| formula | symmetry | system | theory | remark | result |
|---|---|---|---|---|---|
| MgNi7As2 | I4/mmm | - | DFT (r2SCAN) | - | principal EFG component V_zz at the Mg site -0.15 ×10²¹ V/m²; magnesium electric field gradient (EFG) asymmetry parameter 0.00; Mg quadrupolar coupling constant C_Q (absolute value) 0.733 MHz; highest Mg NQR frequency 0.220 MHz; principal EFG component V_zz at the As site 1.29 ×10²¹ V/m²; arsenic electric field gradient (EFG) asymmetry parameter 0.00 |
| orthorhombic SrYCuSeS2 | Cmcm, No. 63 | - | DFT (r2SCAN) | elastically unstable | C11 136 GPa; C12 36.2 GPa; C13 19.8 GPa; C22 79.4 GPa; C23 26.5 GPa; C33 99.9 GPa |
| monoclinic Ti3PdC | C2/m, No. 12 | - | DFT (r2SCAN) | - | Fermi-level DOS projected onto Ti 3d orbitals (per eV per Ti atom) 1.00; Fermi-level DOS projected onto Pd 4d orbitals (per eV per Pd atom) 0.31; Fermi-level DOS projected onto C 2p orbitals (per eV per C atom) 0.074 |
| monoclinic CuInF6 | C2/m, No. 12 | - | r2SCAN+rVV10 | - | C44 11.7 GPa; C55 100 GPa; C66 11.8 GPa; C15 -27.8 GPa; C25 15.6 GPa; C35 1.9 GPa |
| monoclinic Au5Sn6 | C2/m, No. 12 | - | DFT (r2SCAN) | - | reflectance (λ = 450 nm) 74 %; reflectance (λ = 550 nm) 76 %; reflectance (λ = 633 nm) 76 %; reflectance (λ = 650 nm) 76 % |
| CaCu4S3 | Cmcm | - | r2SCAN shifted to the HSE06 gap | - | n_∞ 2.94; high-frequency dielectric constant 8.64; refractive index n (λ = 589 nm) 3.17; Δn (long-wavelength limit) 0.275; birefringence value (Δn) at λ = 589 nm 0.157; direct optical absorption onset E_onset at 1 μm⁻¹ 1.45 eV |
| rhombohedral Sr2RhIr3 | R-3m, No. 166 | - | DFT (r2SCAN) | - | magnitude of m_s(Ir) with SOC 0.00 Bohr magnetons |
| tetragonal ScZn12 | I4/mmm, No. 139 | - | DFT (r2SCAN) | - | perceptual lightness L* 84; CIE a* -2; CIELAB yellow-blue coordinate b* -4; chroma (C*_ab) 5 |
| trigonal Rb2ZrAs2S6 | P-3, No. 147 | - | r2SCAN+rVV10 | - | formation energy -1.08 eV atom⁻¹ |
| rhombohedral KLiGa2Br8 | R-3, No. 148 | - | r2SCAN+rVV10 | - | ΔE_hull 12 meV per atom; energy of cohesion 2.98 eV atom⁻¹; density 3.87 g/cc |
| cubic Nb6FePt | Pm-3, No. 200 | - | DFT (r2SCAN) | - | compression modulus 196 GPa |
| triclinic C24H22O4 | P-1, No. 2 | - | r2SCAN+rVV10 | - | C11 12.8 GPa; C12 10.0 GPa; C13 11.6 GPa; C22 50.0 GPa; C23 17.9 GPa; C33 17.8 GPa |
| tetragonal Sc2MgRh4In | P4/mmm, No. 123 | - | DFT (r2SCAN) | - | resistivity–mean free path product along the worst axis 16.8 ×10⁻¹⁶ Ω m² |
| ErZnAl | P63/mmc | - | DFT (r2SCAN) | - | principal EFG component V_zz at the Zn site 5.69 ×10²¹ V/m²; zinc electric field gradient (EFG) asymmetry parameter 0.00; Zn quadrupolar coupling constant C_Q (absolute value) 16.8 MHz; highest Zn NQR frequency 5.04 MHz; principal EFG component V_zz at the Al site 2.36 ×10²¹ V/m²; aluminum electric field gradient (EFG) asymmetry parameter 0.00 |
| monoclinic SrAuScTe3 | P21/m, No. 11 | - | r2SCAN+rVV10 | - | mean Sr Bader volume 19.9 Å^3; mean Au Bader volume 23.7 Å^3; mean Sc Bader volume 11.8 Å^3; mean Te Bader volume 39.1 Å^3 |
| monoclinic C14H11FN2O3 | Cc, No. 9 | - | r2SCAN+rVV10 shifted to the HSE06 gap | - | computed absorption threshold measured from the band-gap energy 0.00 eV; direct optical absorption onset E_onset at 10 μm⁻¹ 2.58 eV; α_direct at λ = 589 nm 0.00 per μm; ideal solar cell efficiency for a 0.5 μm thick absorber with direct absorption only 11.4 % |
| Cr3Si-type Nb3Sb | - | 121Sb Mössbauer effect | DFT (r2SCAN) | - | Sb Mössbauer shift δ (w.r.t. InSb) 3.30 mm/s; Sb quadrupole coupling constant 0.00 mm/s |
| HfNi6Sb | P4/mmm | - | DFT (r2SCAN) | - | modulus of elasticity in shear 88.8 GPa; Young's modulus 231 GPa; transverse contraction ratio 0.30; density 10.8 g/cc; modulus of hydrostatic compression 193 GPa; universal elastic anisotropy (A_U) 0.26 |
| cubic HfGe | Fm-3m, No. 225 | - | DFT (r2SCAN) | - | C11 279 GPa; C12 43.5 GPa; C44 35.0 GPa |
| orthorhombic Y4TiSi2O9F6 | Cmcm, No. 63 | - | DFT (r2SCAN) | - | electron effective mass m* 4.10 m_0 |
| monoclinic C3H5BrN2O | P21/c, No. 14 | - | r2SCAN+rVV10 | - | modulus of elasticity in shear 6.0 GPa; Young's modulus 15.9 GPa; transverse contraction ratio 0.33; density 2.09 g/cc; modulus of hydrostatic compression 15.0 GPa; universal elastic anisotropy (A_U) 2.9 |
| La3Fe2Sn4 | C2/m | - | DFT (r2SCAN) | - | principal EFG component V_zz at the Fe site 3.29 ×10²¹ V/m²; iron electric field gradient (EFG) asymmetry parameter 0.88 |
| orthorhombic BaPb2HgF8 | Pmmm, No. 47 | - | DFT (r2SCAN) | - | number of electrons in occupied 5p states per Ba atom 5.9; occupied Ba 5p band centre relative to the VBM -9.59 eV; number of electrons in occupied 6s states per Pb atom 1.9; occupied Pb 6s band centre relative to the VBM -4.38 eV; number of electrons in occupied 6p states per Pb atom 0.7; occupied Pb 6p band centre relative to the VBM -3.16 eV |
| cubic AgMnO3 | Im-3, No. 204 | - | r2SCAN+U | - | unscreened plasma energy of the conduction electrons 2.83 eV; percentage of solar radiation absorbed by an opaque slab 66 %; daylight transmission at 10 nm thickness 52 %; mean interband ε″ (800–2500 nm) 9.2 |